{"compound": "ScAuCuGa (110) surface", "space_group": "F-43m", "system": "11.2 Å thick film", "method": "LDA", "remark": "doubtful: it includes the strain energy of another functional's geometry", "surface energy [J/m²]": 1.50}
{"compound": "Sc3Pd2Cu", "space_group": "P-3m1", "method": "MACE-MPA-0 (machine-learned potential)", "remark": "without LO-TO splitting", "highest zone-center phonon [cm⁻¹]": 186}
{"compound": "titanium trisulfide (TiS3)", "space_group": "P21/m", "system": "zirconium atom occupying a titanium lattice site (Zr_Ti), 1-in-8 replacement", "method": "rev-vdW-DF2", "substitution energy [eV]": -0.83}
{"compound": "Pd5Sn (10-10) surface", "space_group": "R32", "system": "6.9 Å thick film", "method": "GGA-PBEsol", "surface energy [J/m²]": 1.78}